FeSi-type PtGa(100) slab / the study of adsorption in HSE06+D4 (starting from r2SCAN's structures) / E_ads of CO (HSE06+D4) -1.49 eV
GeTe2 in I4/mcm / r2SCAN+rVV10 / net magnetic moment μ 0.00 Bohr magnetons per atom
Ta5GaSn2(211) slab in I4/mcm / r2SCAN / electron work function 4.05 eV
Zn3BeSe4 in P-43m / r2SCAN / K0 68 GPa
Pb4Sb2Te2S5 in R-3m / r2SCAN+rVV10 / modulus of rigidity 24 GPa / tensile modulus 61 GPa
Li2SnSiS4 in I-42m / the study of doping limits (r2SCAN+rVV10, against HSE06's band edges) / n-type doping limit below the conduction band minimum 1.15 eV
Ba(O2)2 in C2/c / HSE06 / computed smallest direct band-gap energy Eg,dir 0.23 eV
Mg5Te4Se in P3m1, Cu_Mg / r2SCAN+rVV10, against HSE06's band edges / EC − ED 2.58 eV / acceptor ionization energy 0.83 eV / deepest defect transition level, from the nearer of the VBM and CBM 0.83 eV
CoCd12As23 in P1 / r2SCAN+rVV10 / net magnetic moment μ 0.00 Bohr magnetons per atom
MgMnTe2 in P-4m2, (100) surface / r2SCAN+rVV10 / surface energy 0.50 J m-2
Ba(BrO3)2 in Fdd2 / HSE06 / computed electronic band gap 6.40 eV
YHTe in P-6m2 / r2SCAN / modulus of rigidity 55 GPa / tensile modulus 131 GPa